Q: What does DFT-PBE give for a niobium-on-germanium substitution in briartite (Cu$_{2}$FeGeS$_{4}$) (1 in 4) (remark: not the ground state)?
A: The cell length a is 5.335 Å, the c lattice constant is 10.61 Å, the mean dopant-site bond length (CN = 4) is 2.346 Å and the relative variation of the volume per atom is 0.465 %.